Calculated properties

Crystal; System; Method; Remark; Result
atomic N adsorbed on clean W(110); coverage of 0.88 nm⁻²; rev-vdW-DF2; -; minimum N-W distance between adsorbate N and surface W 1.96 Å
NH₃ on the clean (001) surface of tetragonal β-Mo₂N-type W₂N; intact molecule, surface coverage 0.68 nm^-2; r2SCAN+rVV10; the surface is metastable, as it has a lower form; "minimum N-W distance between adsorbate N and surface W 2.24 Å; largest change in nitrogen-hydrogen bond length on adsorption 0.005 Å"
NEt3 adsorbed on bare monoclinic WO3(001); coverage 0.92 per nm², intact; r2SCAN+rVV10; -; "minimum N-W distance between adsorbate N and surface W 2.69 Å; largest change in carbon-nitrogen bond length on adsorption 0.043 Å; largest change in carbon-hydrogen bond length on adsorption -0.024 Å"